yttrium-doped HfO$_{2}$ in the polar Pca2_1 phase, Y on 6.25% of cation sites with compensating V_O on 1.56% of O sites, film orientation (111), +3% biaxial strain, single quasi-random Hf$_{30}$Y$_{2}$O$_{63}$ supercell, lowest unconstrained path located for switching 32 formula units / GGA-PBEsol (remark: not checked against measurements) / ΔE$_{sw}$ (switching barrier) 18.5 meV per formula unit
ZrO$_{2}$:N,Cl in the polar Pca21 orthorhombic phase, 3.12% N and 3.12% Cl anion-site substitution, Zr$_{32}$O$_{60}$N$_{2}$Cl$_{2}$ cell at zero stress, coherent polarization reversal along the Pbcm pathway, O ions moving across the cation planes / GGA-PBEsol (remark: not checked against measurements) / ΔE$_{sw}$ (switching barrier) 113.8 meV per formula unit / energy difference between the reversed and initial states at fixed dopant positions 5.8 meV per formula unit / ferroelectric polarization P$_{s}$ along c, half of the total reversal 2P_s 62.4 μC cm⁻²
polar orthorhombic (Pca21) ZrO2 with Ca on 6.25% of the cation sites and Mo on 6.25% of the cation sites, stress-free, one quasi-random Zr28Ca2Mo2O64 cell, uniform polarization reversal with the polar and spacer layers swapping roles / GGA-PBEsol (remark: not checked against measurements) / ΔE$_{sw}$ (switching barrier) 23.7 meV per formula unit / energy difference between the reversed and initial states at fixed dopant positions -3.2 meV per formula unit / ferroelectric polarization P$_{s}$ along c, half of the total reversal 2P_s 53.4 μC cm⁻²
Ba/Ta co-substituted Pca2₁ Hf$_{0.5}$Zr$_{0.5}$O$_{2}$ (Ba on 6.25% of cation sites, Ta on 12.5% of cation sites), zero stress, one Hf$_{13}$Zr$_{13}$Ta$_{4}$Ba$_{2}$O$_{64}$ SQS supercell, best unconstrained minimum-energy path found for switching 32 f.u. / r²SCAN (remark: not checked against measurements; the saddle is unconfirmed) / ΔE$_{sw}$ (switching barrier) 6.5 meV per formula unit
strontium-doped Hf$_{0.5}$Zr$_{0.5}$O$_{2}$ in the polar Pca2_1 phase, Sr on 3.12% of cation sites with compensating V_O on 1.56% of O sites, film orientation (111), 0% biaxial strain, single quasi-random Zr$_{16}$Hf$_{15}$SrO$_{63}$ supercell, lowest unconstrained path located for switching 32 formula units / HSE06 on r²SCAN+rVV10 geometries (remark: not checked against measurements) / ΔE$_{sw}$ (switching barrier) 44.0 meV per formula unit
wurtzite AlN alloyed with Nd at 4.17% of the cation sites, zero stress, one Al$_{46}$Nd$_{2}$N$_{48}$ SQS supercell, best unconstrained minimum-energy path found for switching 48 f.u. / r²SCAN (remark: not checked against measurements) / ΔE$_{sw}$ (switching barrier) 77.3 meV per formula unit
Y/Ta co-substituted Pca2₁ HfO$_{2}$ (Y on 6.25% of cation sites, Ta on 6.25% of cation sites), film orientation (001), -2% biaxial strain, single quasi-random Hf$_{28}$Y$_{2}$Ta$_{2}$O$_{64}$ supercell, lowest unconstrained path located for switching 32 formula units / HSE06 on r²SCAN+rVV10 geometries (remark: not checked against measurements; the path passes a structure below both polar states) / ΔE$_{sw}$ (switching barrier) 35.7 meV per formula unit
Sc- and Cl-doped o-ZrO$_{2}$ (Pca2₁), Sc on 6.25% of cation sites and Cl on 3.12% of anion sites, σ = 0, Zr$_{30}$Sc$_{2}$O$_{62}$Cl$_{2}$ SQS (one configuration), homogeneous P reversal through Pbcm, O anions traversing the metal planes / GGA-PBEsol (remark: not checked against measurements) / ΔE$_{sw}$ (switching barrier) 111.7 meV per formula unit / energy difference between the reversed and initial states at fixed dopant positions 1.8 meV per formula unit / ferroelectric polarization P$_{s}$ along c, half of the total reversal 2P_s 62.2 μC cm⁻²
Sr/Ta co-substituted Pca2₁ Hf$_{0.5}$Zr$_{0.5}$O$_{2}$ (Sr on 3.12% of cation sites, Ta on 6.25% of cation sites), σ = 0, Zr$_{15}$Hf$_{14}$Ta$_{2}$SrO$_{64}$ SQS (one configuration), homogeneous P reversal through Pbcm, O anions traversing the metal planes / HSE06 on r²SCAN+rVV10 geometries (remark: not checked against measurements) / ΔE$_{sw}$ (switching barrier) 169.6 meV per formula unit
wurtzite AlN with Ca on 16.7% of the cation sites and Ti on 16.7% of the cation sites, (0001) film at 0% biaxial strain, one quasi-random Al32Ca8Ti8N48 cell, uniform polarization reversal through the layered hexagonal structure / GGA-PBEsol (remark: not checked against measurements) / ΔE$_{sw}$ (switching barrier) 289.6 meV per formula unit / energy difference between the reversed and initial states at fixed dopant positions -4.9 meV per formula unit / ferroelectric polarization P$_{s}$ along c, half of the total reversal 2P_s 117.7 μC cm⁻²
Ce-alloyed polar Pca2₁ HfO$_{2}$ with Ce on 12.5% of cation sites, (001)-oriented film at 0% epitaxial strain, biaxial, one Hf$_{28}$Ce$_{4}$O$_{64}$ special quasirandom structure, uniform switching through the Pbcm phase, oxygen ions passing through the cation planes / DFT-LDA (remark: not checked against measurements) / ΔE$_{sw}$ (switching barrier) 163.8 meV per formula unit / energy difference between the reversed and initial states at fixed dopant positions -0.3 meV per formula unit / ferroelectric polarization P$_{s}$ along c, half of the total reversal 2P_s 71.8 μC cm⁻²
polar orthorhombic (Pca21) HfO2 with La on 12.5% of the cation sites and compensating vacancies on 3.12% of the O sites, (001) film at 0% biaxial strain, one quasi-random Hf28La4O62 cell, uniform polarization reversal with oxygen crossing the cation planes, through Pbcm / GGA-PBEsol (remark: not checked against measurements; includes an atom's hop to another site) / ΔE$_{sw}$ (switching barrier) 180.6 meV per formula unit / energy difference between the reversed and initial states at fixed dopant positions 50.7 meV per formula unit / ferroelectric polarization P$_{s}$ along c, half of the total reversal 2P_s 74.3 μC cm⁻²